We ran r²SCAN+rVV10 on I-covered W(110) at a coverage of 3.5 I atoms/nm², starting from the clean surface (0.85 nm² cell) (remark: from a provisional projection) and found that its ICOHP_avg,before of retained W–W back bonds for surface W that ends up bonded to 1 added I is -2.60 eV and its post-modification mean ICOHP of surviving W-W back bonds at surface W bonded to 1 added I is -2.52 eV.